Formula & System & Method & Smallest bond length between O of the adsorbate and Rh of the surface [Å] & Smallest bond length between C of the adsorbate and Rh of the surface [Å] & r$_{max}$(O–C), adsorbate-internal bonds [Å] & O–H bond length in the adsorbate [Å] \\
\hline
COOH on the (111) surface of rhodium precovered with 3.0 PF$_{3}$ species per nm² & 1.01 nm² cell & rev-vdW-DF2 & 2.15 & 1.97 & 1.33 & 0.98 \\